Au3 Sr1 Zn2 (P6/mmm), Al at the Zn position ($\mathrm{Al_{Zn}}$), 1 of 12 replaced
functional: r²SCAN+SOC
N(E) within ~0.4 eV of E$_F$: 0.379 states/eV per atom

TiRhCuAl (F-43m), Ga substituting for Al, 1 in 8
functional: rev-vdW-DF2
N(E) within ~0.4 eV of E$_F$: 0.703 states/eV per atom

zeta′-Au$_5$Sn, Ir at the Au position ($\mathrm{Ir_{Au}}$) (next to 10 Au and 2 Sn), 1 of 20 replaced
functional: optB86b-vdW
remark: doubtful
N(E) within ~0.4 eV of E$_F$: 0.355 states/eV per atom

1T-SiTe2 (P-3m1)
functional: r2SCAN
N(E) within ~0.4 eV of E$_F$: 0.373 states/eV per atom

N8 Ti3 Zr5 (P4/mmm), Nb at the Zr position ($\mathrm{Nb_{Zr}}$) (site 3 of 3), 20% Nb doping
functional: LDA
N(E) within ~0.4 eV of E$_F$: 0.390 states/eV per atom

Bi5 Sr8 Zn1 (I$\bar{4}$), neutral Bi self-interstitial ($\mathrm{Bi_{i}}$), 28 atoms per supercell
functional: PBEsol
remark: doubtful: a label or description may not fit the structure that was computed
N(E) within ~0.4 eV of E$_F$: 0.260 states/eV per atom

Ni1 Pd1 Zn5 (P4/mmm), Al at the Ni position ($\mathrm{Al_{Ni}}$), 1 of 4 replaced
functional: r2SCAN
N(E) within ~0.4 eV of E$_F$: 0.311 states/eV per atom

Ba2 Ge3 Ni1 Pt4 (P$\bar{4}$m2), neutral missing Ge atom ($\mathrm{V_{Ge}}$) (5-fold site), 30 atoms per supercell
functional: r²SCAN+rVV10
N(E) within ~0.4 eV of E$_F$: 0.698 states/eV per atom

CaLaBi6 (P4/mmm), neutral Bi vacancy (next to 8 Bi, 2 Ca and 2 La), 32-atom cell
functional: PBEsol
remark: doubtful
N(E) within ~0.4 eV of E$_F$: 0.585 states/eV per atom

Mg1 Pd2 Zr1 (Cmcm)
functional: LDA
N(E) within ~0.4 eV of E$_F$: 0.634 states/eV per atom

Pd6Ge2As (P31m), Pb substituting for Ge, 1 in 12
functional: HSE06
N(E) within ~0.4 eV of E$_F$: 0.194 states/eV per atom

ε-tantalum nitride (P$\bar{6}$2m), La at the Ta position ($\mathrm{La_{Ta}}$) (6-fold site), 1 of 18 replaced
functional: TM
N(E) within ~0.4 eV of E$_F$: 0.138 states/eV per atom